Formula	Symmetry	System	Theory	Frequency below which heat is carried in 100 nm grains (50%) [cm-1]	Frequency below which heat is carried in 100 nm grains (90%) [cm-1]
BiMgIrO₆	P3̄1c, #163	T/K = 300	r²SCAN	84	194
K2PtBr4	P4/mmm	at 300 K	r²SCAN+rVV10	30	97
Ba6SrZr(BO3)6	R-3	at 600 K	r²SCAN	43	153
SrLaCuS3	Pnma	at 300 K	r²SCAN	54	114
Sr₂RhRuO₆	R3̄, #148	T/K = 300	r²SCAN	127	562
Sr₃FeRhO₆	R3̄c, #167	T/K = 300	r²SCAN+U	94	253
BYF	P4/mmm, #123	T/K = 300	r²SCAN	75	243
MgMnSi₂O₆	C2/c, #15	T/K = 300	r²SCAN+U	112	387